Simulation summary

According to r2SCAN+rVV10, monoclinic WFePb2O6 (P2_1/c) has a magnetic moment of 0.40 μB/atom.
At the r2SCAN meta-GGA level, η-Ta2N3 (Pnma) shows a magnetic moment of 0.00 μB/atom.
According to r2SCAN meta-GGA, hexagonal Zn3Rh6Gd (P6/mmm) has a magnetic moment of 0.54 μB/atom.
At the r2SCAN meta-GGA level, LaC9 (P-3m1) shows a magnetic moment of 0.00 μB/atom.